Computed values

DFT-r2SCAN predicts that diffusion of the pair of substitutional Sn and a vacancy on Al sites along the Σ5 (310)[001] symmetric tilt grain boundary in θ-CuAl2 (remark: not checked against measurements) has a segregation energy referenced to the identical defect in bulk CuAl2 (negative values favor segregation) of -1.09 eV.
DFT-r2SCAN gives diffusion of the Cu vacancy along the coincidence interface of Al-terminated θ-CuAl2(001) with N-terminated WC-type TaN(0001) (periodic interface cell with 3:15 surface cells, 15° between the lattices, TaN strain 0.1% × -3.7%) (remark: this method missed its lab check; an idealized interface) a segregation energy referenced to the identical defect in bulk CuAl2 (negative values favor segregation) of -0.79 eV.